Simulation summary

Within RPBE, the point defect Sc_{Al} in cubic ScAl (space group Pm-3m) (remark: it's magnetic in only some functionals) is found to have a local magnetic moment of the Sc defect atom, positive when parallel to the cell's total moment of 0.00 μ_B.